Simulation summary

| Compound | Space group | Functional | Energy of formation [eV/atom] |
|---|---|---|---|
| rhombohedral NaBiNH | R3m | vdW-DF | 0.10 |